Simulation summary

crystal	symmetry	functional	result
Hf<sub>2</sub>CoPt	Cmcm	r2SCAN	Hf–Pt nearest-neighbor distance 2.72 angstrom; Hf–Co nearest-neighbor distance 2.75 angstrom
Cs<sub>3</sub>YTh<sub>2</sub>S<sub>6</sub>	C2/m	r2SCAN+rVV10	electric field gradient (EFG) V<sub>zz</sub> at yttrium nuclei 1.29 ×10²¹ V/m²; η of the EFG at Y 0.04; electric field gradient (EFG) V<sub>zz</sub> at thorium nuclei 11.8 ×10²¹ V/m²; η of the EFG at Th 0.01; abs(C<sub>Q</sub>) for Th 887 MHz; maximum thorium nuclear quadrupole resonance (NQR) frequency 266 MHz
Sr<sub>2</sub>UO<sub>2</sub>N<sub>2</sub>	I4/mmm	r2SCAN	electric field gradient (EFG) V<sub>zz</sub> at strontium nuclei -9.27 ×10²¹ V/m²; η of the EFG at Sr 0.00; abs(C<sub>Q</sub>) for Sr 68.4 MHz; maximum strontium nuclear quadrupole resonance (NQR) frequency 11.4 MHz; electric field gradient (EFG) V<sub>zz</sub> at uranium nuclei -12.8 ×10²¹ V/m²; η of the EFG at U 0.00
Sc<sub>4</sub>SnC<sub>2</sub>Bi	P-6m2	r2SCAN	abs(C<sub>Q</sub>) for Bi 818 MHz; maximum bismuth nuclear quadrupole resonance (NQR) frequency 136 MHz
V<sub>2</sub>CrZn	P4/mmm	r2SCAN	400–700 nm absorption cross section per volume of a sphere in water in the small-particle limit 8.9 μm²/μm³; 700–1350 nm absorption cross section per volume of a sphere in water in the small-particle limit 2.9 μm²/μm³
BaAu<sub>2</sub>BiSb	P2<sub>1</sub>/m	r2SCAN+rVV10	calculated band gap 0.00 eV
Y<sub>3</sub>Cu<sub>4</sub>Si<sub>4</sub>	Immm	r2SCAN	L* (CIELAB colour) 70; a* 7; b* 6; CIELAB chroma C* 9
Y<sub>5</sub>Bi	Cmmm	r2SCAN	hyperbolic window width 0.00 eV; mean imaginary part of the interband dielectric function from 800 to 2500 nm 35